Formula & Space group & Case & Method & Remark & Result & experiment \\
\hline
Fe & I4/mmm & - & GGA-PBEsol & - & mean density of states in a window of roughly ±0.4 eV centred on E$_F$ 1.289 states/eV per atom; largest atomic spin magnetic moment 1.476 Bohr magnetons & Fe (γ (fcc)): ordered moment = 0.7 μB (for Fe, precipitates in fcc copper, 1.5-4.6 K, neutron diffraction) \\
CsKNO8Cl & I-4m2 & - & LDA & doubtful: the average over energy may be far from the value at the Fermi level itself, and can even change the other way & mean density of states in a window of roughly ±0.4 eV centred on E$_F$ 0.616 states/eV per atom & - \\
Zr$_3$Mn$_3$Bi$_2$ & R32 & ferromagnetically ordered & AM05 & - & mean density of states in a window of roughly ±0.4 eV centred on E$_F$ 1.062 states/eV per atom; spin polarization near E$_F$ -12.38 %; largest atomic spin magnetic moment 2.702 Bohr magnetons & - \\
Si$_8$CGe$_7$ & Amm2 & [100] axis strained uniaxially by -2% & LDA & - & mean density of states in a window of roughly ±0.4 eV centred on E$_F$ 0.067 states/eV per atom & - \\
TiTaAl$_4$ & Imma & - & GGA-PBE & - & mean density of states in a window of roughly ±0.4 eV centred on E$_F$ 0.464 states/eV per atom & - \\
TaMoN2 & C2/m & -2.4% uniaxial strain along [010] & GGA-PBE & - & mean density of states in a window of roughly ±0.4 eV centred on E$_F$ 0.384 states/eV per atom; strain energy E$_s$ 8.408 meV per atom; axial stress under uniaxial loading (tensile positive) -10.59 GPa & - \\
Ga$_4$Al$_2$N$_3$As$_3$ & P3m1 & - & LAK & - & mean density of states in a window of roughly ±0.4 eV centred on E$_F$ 0.060 states/eV per atom & - \\
MnO & I$\bar{4}$m2 & constrained to the CoO lattice & GGA-PBE & doubtful & mean density of states in a window of roughly ±0.4 eV centred on E$_F$ 0.076 states/eV per atom & - \\
Au$_4$Al$_5$Ga$_3$ & P$\bar{4}$2m & ordered, space group P$\bar{4}$2m, 42% unlike pairs & optB88-vdW & - & mean density of states in a window of roughly ±0.4 eV centred on E$_F$ 0.332 states/eV per atom & - \\
Ti$_2$Ta$_3$Nb$_3$C$_4$ & P3m1 & [0001] axis strained uniaxially by -1.5% & r²SCAN & doubtful & mean density of states in a window of roughly ±0.4 eV centred on E$_F$ 0.505 states/eV per atom & - \\
YCu4Al8 & I4/mmm & +2% biaxial strain in the (100) plane & optB88-vdW & - & mean density of states in a window of roughly ±0.4 eV centred on E$_F$ 0.285 states/eV per atom & - \\
Ta$_3$NbNi$_8$ & P3m1 & [0001]–[1$\bar{1}$00] shear strain: +3% & r²SCAN & - & mean density of states in a window of roughly ±0.4 eV centred on E$_F$ 1.228 states/eV per atom; strain energy E$_s$ 2.916 meV per atom; shear stress τ 2.463 GPa & - \\